DFT results

[PET-OMat-S (machine-learned potential)] HfMoNi₂Si₈ [P2/m, no. 10] (remark: doubtful: the cell and its end members may not have kept one structure): energy of mixing from HfNiSi4 and MoNiSi4 in the R-3m structure = 6.432 meV/atom